{"compound": "Fe5Rh4Co", "space_group": "P4/m", "method": "SCAN", "remark": "doubtful: it includes the strain energy of another functional's geometry", "formation energy from the elements [eV per atom]": -0.2}
{"compound": "Be12Zr", "space_group": "I4/mmm", "method": "GGA-PBEsol", "formation energy from the elements [eV per atom]": -0.2}
{"compound": "MgZr2P3Cl", "space_group": "P4/mmm", "method": "MACE-MPA-0 (machine-learned potential)", "formation energy from the elements [eV per atom]": -1.0}
{"compound": "Mg2Cd4ZnSe7", "space_group": "R3m", "method": "GGA-PBE", "remark": "doubtful: it includes the strain energy of another functional's geometry", "formation energy from the elements [eV per atom]": -0.8}
{"compound": "ZrSiC2", "space_group": "P3m1", "method": "GGA-PBEsol", "formation energy from the elements [eV per atom]": 0.0}
{"compound": "HfTiC2", "space_group": "R-3m", "method": "GGA-PBE", "formation energy from the elements [eV per atom]": -0.9}
{"compound": "NbSi7C8", "space_group": "P3m1", "method": "GGA-PBEsol", "remark": "doubtful: it includes the strain energy of another functional's geometry", "formation energy from the elements [eV per atom]": -0.1}
{"compound": "HfGe2SiO8", "space_group": "P2", "method": "GGA-PBE", "formation energy from the elements [eV per atom]": -2.3}
{"compound": "In5P2AsN2", "space_group": "Cm", "method": "r²SCAN", "formation energy from the elements [eV per atom]": -0.1}
{"compound": "Nb2TiO6", "space_group": "P-3m1", "method": "SevenNet-0 (machine-learned potential)", "formation energy from the elements [eV per atom]": -2.5}
{"compound": "Sn5C4Ge", "space_group": "P3m1", "method": "PET-OMAD-S (machine-learned potential)", "remark": "doubtful: it relaxed to a cell whose proportions differ from the given one's by over 8%", "formation energy from the elements [eV per atom]": 0.7}
{"compound": "ZrTi3Si8", "space_group": "Pmm2", "method": "r²SCAN", "remark": "doubtful: it includes the strain energy of another functional's geometry", "formation energy from the elements [eV per atom]": -0.6}